DFT results

- rubidium zinc gallium bromide (RbZnGaBr6) (P312): r2SCAN ρ 3.868 g/cm3, average nearest-neighbor distance 2.657 angstrom, length of lattice vector a 6.671 angstrom, c-axis length 7.796 angstrom, mean bond length between the Ga site and its 6 nearest neighbours 2.551 angstrom
- In2Al3P5 (I-4m2): PBEsol aggregate shear-wave velocity VS 3.369 km/s, θD from the mean sound velocity 397.3 K